DFT results

Ir3Si/a-HfSiO4
functional: r2SCAN with HSE06 band edges
remark: a learned potential made the glass; doubtful
hole injection barrier: 3.868 eV

crystalline Re/a-Al2O3
functional: r2SCAN with HSE06 band edges
remark: a learned potential made the glass; doubtful
hole injection barrier: 4.002 eV

GaN/a-BeTiO3 interface
functional: r2SCAN with hybrid band edges
remark: a learned potential made the glass
valence-band offset (GaN minus BeTiO3): 1.137 eV

crystalline Hf3Tl/a-Al2O3
functional: r2SCAN with HSE06 band edges
remark: a learned potential made the glass; doubtful
hole injection barrier: 4.641 eV

4H-SiC/a-Zr0.7Al0.3O1.13N0.48 interface
functional: r2SCAN with hybrid band edges
remark: a learned potential made the glass
valence-band offset (4H-SiC minus Zr0.7Al0.3O1.13N0.48): 1.19 eV

amorphous InTaO4 on GaN
functional: r2SCAN with hybrid band edges
remark: a learned potential made the glass
valence-band offset (GaN minus InTaO4): 1.157 eV

PtV on amorphous SiO2
functional: r2SCAN with HSE06 band edges
remark: a learned potential made the glass; doubtful
hole injection barrier: 4.744 eV

4H-SiC/a-Ta0.7Ga0.3O2.2 interface
functional: r2SCAN with hybrid band edges
remark: a learned potential made the glass
valence-band offset (4H-SiC minus Ta0.7Ga0.3O2.2): 2.376 eV